PBE gives the ordered Hf0.5Ti0.5C (10-10) surface (space group R-3m) (3.7 Å slab) an ionisation energy of 3.83 eV. SevenNet-l3i5 (machine-learned potential) gives the NbCrC (100) surface (space group P4/nmm) (7.7 Å slab) a surface formation energy of 2.87 J/m2. PBEsol predicts that Ta substituting for W in WN (space group P63mc) (1 in 18) has a unit-cell parameter a of 2.902 Å, a c-axis lattice parameter of 6.372 Å, a doped-site bond distance d_avg, averaged over the 4 nearest neighbours of 2.074 Å and a volume change per atom of 0.598 %. r²SCAN predicts that NaLiBa6N2 (space group P-6m2) has a computed bandgap of 0.00 eV. LDA predicts that a film with its surfaces parallel to the (001) planes of NiSi (~14 Å thick, outermost Ni replaced by Pd) has an electronic density of states near the Fermi level (within about 0.2 eV) of 0.335 states/eV per atom. PBE predicts that Va_Zr^{0} in HfZr2Se6 (space group P-3m1) (pure-element reservoirs, 36-atom supercell) (remark: doubtful: it includes the strain energy of another functional's geometry) has a defect formation enthalpy ΔHf of 6.86 eV. r2SCAN+SOC predicts that the (11-20) surface of Ag3In (space group P-6m2) (6.1 Å film) (remark: doubtful: it includes the strain energy of another functional's geometry) has a surface formation energy of 0.70 J/m2. PBE predicts that K2Na2H4SeS3 (space group Cm) has a conduction-band effective mass of 0.36 m0. PBEsol predicts that Va_Pb^{0} in Pb2TiSnO6 (space group I4mm) (pure-element reservoirs, 30-atom supercell) has a defect formation enthalpy ΔHf of 4.72 eV. PBE gives Fe3GaN (space group Pm-3m) (remark: doubtful) an average volume per atom of 10.3 A^3/atom. LDA gives a free-standing 2D crystal of AgCdSb3 (space group I4mm) (N = 2 layers) (remark: doubtful) a workfunction of 4.86 eV. rev-vdW-DF2 predicts that a sheet of SnGeSe2 (space group Pmc21) (3 layers) (remark: doubtful) has an electron affinity (EA) of 4.47 eV. LDA predicts that the ε-Ti2N (100) surface (space group P42/mnm) (9.9 Å slab) (remark: doubtful: it includes the strain energy of another functional's geometry) has a surface formation energy of 3.49 J/m2. PBEsol gives NaLi2N3C3O3 (space group Cm) (remark: doubtful: it includes the strain energy of another functional's geometry) a formation energy referenced to the R3m phases of NaNCO and LiNCO of 5.936 meV/atom. LDA gives HfTiVN3 (space group P3m1) an electronic density of states near the Fermi level (within about 0.4 eV) of 0.532 states/eV per atom. PBEsol predicts that the ordered Mg0.8Zn0.2O (100) surface (space group C2/m) (8.6 Å slab) has an ionisation energy of 4.36 eV.